DFT results

With BEEF-vdW, we obtain for tetragonal In$_{2}$NbVO$_{8}$ (I$\bar{4}$) (remark: doubtful: the cell and its end members may not have kept one structure) an energy relative to the composition-weighted average of InVO$_{4}$ and InNbO$_{4}$ in their I41/a forms of -1.836 meV/atom.